Calculated properties

Mg3Ti4Al in P4/mmm; HSE; density of states within about 0.2 eV of the Fermi level 0.468 states/eV per atom